Simulation summary

When the gas-phase ion-pair formation e⁻ + MgCp(NEt2) → Mg(NEt2)⁺ (rearranged) + Cp⁻ + e⁻ is calculated with B2GP-PLYP-D3(BJ)//ωB97X-D3(BJ) (remark: not checked against measurements), the E_th (thermochemical, 0 K) is 8.38 eV.